Calculated properties

With r2SCAN, we obtain for the 121Sb Mössbauer effect in Li$_{4}$ScSbO$_{6}$ (C2) an isomer shift against InSb (Sb) of 8.03 mm/s, a quadrupole coupling (Sb) of 0.55 mm/s, a field gradient Vzz (Sb) of -1.25 ×10²¹ V/m² and a field gradient's asymmetry (Sb) of 0.71. Calculations on Ca2Ir2ZnAl3 (Cm) with r2SCAN yield a formation energy of -0.67 eV per atom. Calculations on NiPd$_{14}$Au intermetallic (Amm2) with r2SCAN yield a plasma frequency of 4.59 eV, a rms Fermi velocity of 3.39 ×10⁵ m/s, a resistivity times mean free path of 10.4 ×10⁻¹⁶ Ω m², a lowest plasma frequency of 3.71 eV, a highest plasma frequency of 5.03 eV and a resistivity times mean free path along best axis of 8.62 ×10⁻¹⁶ Ω m². With r2SCAN, we obtain for YNi2Si2 (P4/nmm) a permittivity at 633 nm (ε1) of -1.9 and a permittivity at 633 nm (ε2) of 12.